Calculated properties

formula & symmetry & system & theory & result \\
\hline
Ba$_2$IrAl & R3m & - & GGA-PBEsol & N(E) within ~0.2 eV of E$_F$ 0.978 states/eV per atom; mean magnitude of the group velocity on the Fermi surface 2.357 10⁵ m/s \\
FeIr$_4$In$_3$ & P4/mmm & (001)-plane biaxial strain: +2.4% & HSE & N(E) within ~0.2 eV of E$_F$ 0.257 states/eV per atom; spin polarization near the Fermi level -23.38 %; maximum atom-resolved spin moment 3.754 Bohr magnetons \\
AgCu$_4$NiAl$_2$ & Pm & at the lattice parameters of AgCu$_4$NiSn$_2$ & SCAN & N(E) within ~0.2 eV of E$_F$ 0.396 states/eV per atom \\
V2B & I4/mcm & at 5 GPa & LAK & N(E) within ~0.2 eV of E$_F$ 0.534 states/eV per atom \\
LaPd2Al2 & P4/nmm & - & r²SCAN & N(E) within ~0.2 eV of E$_F$ 0.669 states/eV per atom \\
BaLiSi & P63/mmc & on the lattice of BaZnSi & DFT-LDA & N(E) within ~0.2 eV of E$_F$ 0.932 states/eV per atom \\
Fe$_2$Pt & P-3m1 & - & WC & N(E) within ~0.2 eV of E$_F$ 1.213 states/eV per atom; spin polarization near the Fermi level -75.28 %; maximum atom-resolved spin moment 2.769 Bohr magnetons \\
TiAl$_7$ & Fm-3m & - & HSE & N(E) within ~0.2 eV of E$_F$ 0.541 states/eV per atom \\